First-principles data

α-iron(II) sulfate, ferromagnetic; PBE+U; total magnetic moment per atom 0.67 μ_B/atom
CoCu₃ (R3̄m), (112̄0)-plane biaxial strain: -1.5%; WC; total magnetic moment per atom 0.36 μ_B/atom
W2TaReS8 (P-6m2), +2% uniaxial strain along [11-20]; PBE+D3(BJ); total magnetic moment per atom 0.05 μ_B/atom
cubic chromium nitride; PW91 (remark: not the ground state); total magnetic moment per atom 1.05 μ_B/atom
CaCoFeO₄ (Pmmn); PBE+U; total magnetic moment per atom 0.00 μ_B/atom
AlV₃ (Pm3̄n); GGA-PBE; total magnetic moment per atom 0.27 μ_B/atom
C₂GaMn₆Pb (P4/mmm); WC; total magnetic moment per atom 0.95 μ_B/atom
MnGe (P213); GGA-PBE; total magnetic moment per atom 1.00 μ_B/atom; vs experiment: saturation moment per atom 0.95 μB (B20, in a saturating field, 5 K, approximate; field-induced technical saturation above about 13 T, helimagnet, magnetization curves)
Hf₂O₈TiV (Pmmm); GGA-PBE; total magnetic moment per atom 0.08 μ_B/atom
MgP2Mo2O10 (P1); GGA-PBE; total magnetic moment per atom 0.27 μ_B/atom
FeCo2Ni3 (P2/m), +1.5% biaxial strain in the (001) plane; DFT-LDA; total magnetic moment per atom 1.26 μ_B/atom
CrPS₄ (chromium thiophosphate) (C2/m), (001)-plane biaxial strain: -0.75%; DFT-LDA; total magnetic moment per atom 0.50 μ_B/atom
Fe₂NiPt (Pmm2), (010) biaxial strain, ε_∥ = -1.5%, ε_⊥ = 0; r²SCAN; total magnetic moment per atom 1.70 μ_B/atom
L12 Fe3Ga (Pm-3m), spins ferromagnetic; DFT-LDA; total magnetic moment per atom 1.66 μ_B/atom
Hf3Co3GeSi2 (P-6), +2.25% shear strain between [11-20] and [0001]; GGA-PBEsol; total magnetic moment per atom 0.00 μ_B/atom
Se₂Te₂TiV, ultrathin sheet; GGA-PBE; total magnetic moment per atom 0.22 μ_B/atom